Simulation summary

compound  symmetry  case  functional  result
BiScTe3  Pnma  -  HSE06+D3  theoretical least direct gap 1.21 eV; density 6.89 g/cm³; energy above competing phases 37 meV/atom
AgIn2LiTe4  I-4  -  r2SCAN+rVV10  shear modulus 12 GPa; Young's modulus 33 GPa
In2Se3Sn  P-3m1  -  r2SCAN+rVV10  density 6.36 g/cm³; energy above competing phases 95 meV/atom; cohesive energy 3.31 eV/atom; states at Fermi level 0.39 per eV per atom
Ga2GeAs2  Imm2  (010) surface  r2SCAN+rVV10  surface energy 0.8 J/m²
GeSn3  P-4m2  -  r2SCAN, with independent particles  film's extinction coefficient k at 193 nm 2.07; film's refractive index n at 193 nm 0.64; thickness for an optical density of 3 at 193 nm 56 nm
Fe2SSe3  P21  -  DFT-HSE06  theoretical least direct gap 1.57 eV
BNb5Ti2  Cmcm  -  DFT-PBEsol  formation energy -0.2 eV per atom
SrLaNiO4  I4mm  -  DFT-r2SCAN  volume 13 Å³ per atom
Ca2MgGe2  P4/mbm  -  r2SCAN, from the Fermi surface  mean plasma frequency 2.89 eV
Al2Au2Ba3O5  I213  temperature: 300  Boltzmann equation in r2SCAN  mean lattice thermal conductivity at 300 K by the Boltzmann equation in r2SCAN 1.06 W/(m K); lattice thermal conductivity in its worst direction at 300 K by the Boltzmann equation in r2SCAN 1.06 W/(m K); ratio of the best direction's lattice thermal conductivity to the worst's at 300 K by the Boltzmann equation in r2SCAN 1.00; mean width of the phonons, as a share of their frequency, in r2SCAN at 300 K 2.2 %; share of the lattice thermal conductivity that is tunnelling between modes at 300 K by the Boltzmann equation in r2SCAN 24.00 %
Dy2PbPt2  P4/mbm  -  phonons alone in r2SCAN, at 300 K  mean free path of electrons at 300 K in r2SCAN 7.1 nm
AlCdCuHgTe5Zn  P1  -  r2SCAN+rVV10  volume 30 Å³ per atom
(11-22) BHf5Ir3 surface  P63/mcm  -  DFT-PBEsol  surface energy 2.0 J/m²